[PET-MAD-S 1.6 (machine-learned potential)] ordered K₀.₂Na₀.₈I (R-3m): bulk modulus = 17 GPa
[PET-MAD-S 1.6 (machine-learned potential)] Li2BaBiP (I4mm): bulk modulus = 36 GPa
[PBEsol] SrMgO₂ (P4/mmm): bulk modulus = 112 GPa
[PET-OMat-S (machine-learned potential)] Sc₈In (I4/mmm): bulk modulus = 55 GPa
[PET-OMAD-S (machine-learned potential)] BaYAgTe₃ (Cmcm): bulk modulus = 36 GPa
[PET-OMat-S (machine-learned potential)] PdAuCoSn2 (P3m1): bulk modulus = 109 GPa
[PET-OMAD-S (machine-learned potential)] MnFe (P4/mmm): bulk modulus = 280 GPa
[PBEsol] Rb₂LiTcO₄ (I-4): bulk modulus = 41 GPa